First-principles data

r²SCAN gives the (210) surface of FeB-type MnB (Pnma) a work function of 4.89 eV.

r²SCAN predicts that the (02-21) face of Nb<sub>2</sub>Fe (P-3m1) has a work function of 3.82 eV.

r²SCAN gives the (110) face of Mn<sub>4</sub>CoGe (P4<sub>2</sub>/mmc) a work function of 4.40 eV.

r²SCAN gives the (10-11) face of Sc<sub>2</sub>BiTe (P6<sub>3</sub>/mmc) a work function of 4.04 eV.

r²SCAN predicts that the (103) face of GdCo<sub>2</sub>Ga<sub>2</sub> (I4/mmm) has a work function of 4.32 eV.

r2SCAN+rVV10 predicts that the (131) surface of Fe7Ge (C2/m) has a work function of 3.92 eV.

r²SCAN predicts that the (201) face of Mn<sub>2</sub>RhIr (Cmmm) has a work function of 4.66 eV.

r²SCAN gives the (130) face of Ta<sub>3</sub>BN (Cmcm) a work function of 4.06 eV.

r²SCAN predicts that the (130) face of Ti<sub>4</sub>BN<sub>2</sub> (Cmcm) has a work function of 3.78 eV.

r²SCAN predicts that the (11-20) face of Fe<sub>7</sub>CoRh<sub>6</sub> (R-3) has a work function of 4.40 eV.

r²SCAN gives the (110) surface of MnFeN2 (I-42d) a work function of 4.49 eV.

r²SCAN gives the (103) face of MoSi (P4/nmm) a work function of 4.46 eV.

r²SCAN gives the (331) face of Fe<sub>2</sub>CoNi (Fm-3m) a work function of 4.38 eV.

r²SCAN predicts that the (171) face of TiMn<sub>8</sub>Ir<sub>5</sub> (Cmmm) has a work function of 4.73 eV.

r2SCAN+rVV10 predicts that the (11-23) face of KTiTe<sub>2</sub> (R-3m) has a work function of 3.32 eV.

r²SCAN predicts that the (001) face of MnCoSi<sub>2</sub> (P2<sub>1</sub>) has a work function of 4.65 eV.

r²SCAN predicts that the (11-24) surface of Hf2TeSe (P-6m2) has a work function of 3.17 eV.

r²SCAN gives the (001) face of V<sub>5</sub>Rh<sub>3</sub> (P-4m2) a work function of 4.48 eV.

r²SCAN predicts that the (311) face of iron digermanide (Fm-3m) has a work function of 4.57 eV.

r²SCAN predicts that the (110) face of L21 ScCo<sub>2</sub>Si has a work function of 3.83 eV.

r²SCAN gives the (20-1) face of Ru<sub>2</sub>O<sub>5</sub> (C2/c) a work function of 6.49 eV.

r²SCAN gives the (001) surface of BaTi18N18 (P4/mmm) (another cut) a work function of 2.18 eV.

r2SCAN+rVV10 gives the (110) face of Ni<sub>2</sub>CdPb (Fm-3m) (ISPIN = 1) a work function of 4.42 eV.

r²SCAN gives the (10-14) face of RbTiTe<sub>2</sub> (R-3m) a work function of 3.41 eV.